Computed values

Q: What does r2SCAN+rVV10 give for InGa5Sb29 [P3m1, trigonal]?
A: The ρ_calc is 6.33 g/cc, the E_hull (compound itself excluded from the hull) is 37 meV/atom, the cohesion energy is 2.86 eV/atom and the Fermi-level density of states is 0.24 per eV per atom.